Simulation summary

formula & case & theory & remark & Cl 2p3/2 XPS chemical shift referenced to the Cl atom bonded to Si in the free SiCl$_4$ molecule [eV] & initial-state contribution to the Cl 2p3/2 core-level shift relative to Cl bonded to Si in gas-phase SiCl$_4$ [eV] & screening contribution to the Cl 2p3/2 binding energy shift with respect to Cl bound to Si in gaseous SiCl$_4$ [eV] \\
\hline
amorphous HfO2 with 6.7 F per nm² & Cl atom (bonded to Si; one of 3 alike) of intact adsorbed SiCl4, coverage 0.84 per nm² & r²SCAN ΔSCF on r²SCAN+rVV10 geometries & not checked against measurements; one small patch, and a learned potential made the glass; the surface is metastable, as it has a lower form; at best metastable, as a reacted form is lower & -0.07 & 0.80 & -0.87 \\